crystal & space group & case & functional & remark & result \\
\hline
Zn₁₄AgHf & Amm2 & Vac_Zn⁰ (next to 2 Ag, 2 Hf and 7 Zn), pure-element reservoirs, 32-atom supercell & optB88-vdW & doubtful: it includes the strain energy of another functional's geometry & energy of formation 0.35 eV \\
AlSc₄N₅ & I4/m & Vac_N⁰ (next to 1 Al and 5 Sc), 30 atoms/cell & WC & doubtful & cell spin magnetic moment 0.010 Bohr magnetons; largest local magnetic moment (spin contribution) 0.001 Bohr magnetons \\
Ni₄YbAs₂(001) & P4₂/mnm & film thickness 5.5 Å & HSE & doubtful: it includes the strain energy of another functional's geometry & surface energy per unit area 1.50 J m-2 \\
lithium fluoride & I4/mmm & Vac_Li⁰, biaxially strained by -1.6% in the (001) plane, supercell of 32 atoms, fluorine-rich & PBEsol+D3 & - & energy of formation 0.93 eV \\
Bi₃Sr₄Li₄Sb & I4mm & - & r²SCAN & doubtful & electron band mass 0.53 m_e \\
Ca3Mg2Ga & Cmmm & (100) surface, 8.0 Å film & TASK & - & WF 2.81 eV \\
Hf₅Te₄ & I4/m & - & r2SCAN+SOC & - & DOS near E_F (about ±0.4 eV) 0.555 states/eV per atom \\
WZrSi & - & film, in (001) orientation,, thickness ≈ 8 Å, indices referred to the ordered cell, Hf substituted for the outermost Zr & GGA-PBEsol & - & WF 4.40 eV \\
TiRhAs & P31m & neutral Rh vacancy, 27-atom cell & vdW-DF-cx & - & DOS near E_F (about ±0.4 eV) 0.792 states/eV per atom \\
aluminium & I4/mmm & Cd_Al, 1 out of 36 & GGA-PBEsol & - & DOS near E_F (about ±0.4 eV) 0.418 states/eV per atom \\
CuNi₃Mg₄ & C2/m & - & r²SCAN & - & calculated E_g 0.00 eV \\
Pd₂Mg(001) & Pnma & film thickness 12.2 Å & GGA-PBEsol & - & surface energy per unit area 1.59 J m-2 \\
Mg2Cd4S3Se3 & P3m1 & neutral S vacancy (next to 3 Cd and 1 Mg), 36-atom cell, from the pure elements & HSE & - & energy of formation 3.50 eV \\
Mo₆W₅V & Immm & - & r²SCAN & - & average volume per atom 15.6 A^3/atom \\
In2TeS4 & C2/m & - & rev-vdW-DF2 & doubtful: the cell and its end members may not have kept one structure & enthalpy of mixing ΔH_mix from the C2/m end members In₂Te₅ and In₂S₅ -124.8 meV per atom \\
Bi₂ZnRb₂Cs₂ & R3̄m & - & HSE & doubtful & orientationally averaged effective hole mass (harmonic average) 1.224 m_e \\
LaNa₂KCl₆ & R3 & La_Na⁰ (site 1 of 2), pure-element reservoirs, 30-atom supercell & r²SCAN & - & energy of formation 1.34 eV \\
Pt₃Ta₂S₂Se₈ & C2/m & - & rVV10 & - & bulk modulus B 46 GPa \\
Zn₂AuRu & P4/mmm & Vac_Zn⁰, pure-element reservoirs, 32-atom supercell & r²SCAN & - & energy of formation 2.21 eV \\
Cd3Zn5O8 & P3m1 & Ni substituting for Zn (site 5 of 5), 1 in 15 & SOGGA & doubtful: the moment doesn't fit the electron count, so bands are partly filled on this k-mesh & cell spin magnetic moment 2.124 Bohr magnetons; largest local magnetic moment (spin contribution) 1.604 Bohr magnetons \\
Sc₄Y₃N₇ & Imm2 & C_N (site 3 of 7), 1 out of 14 & TM & doubtful: it includes the strain energy of another functional's geometry & energy of substitution 3.76 eV \\
SnZnS2 & Cm & sheet, 2 layers & GW (G0W0 from PBE) & - & calculated E_g 3.05 eV \\
PtSi₄P₄ & P1 & - & SevenNet-l3i5 (machine-learned potential) & - & bulk modulus B 103 GPa \\
SnAgAu₄ & C2/m & - & GGA-PBEsol & - & lowest ω_opt(Γ) (< 0 if imaginary) 43.91 1/cm \\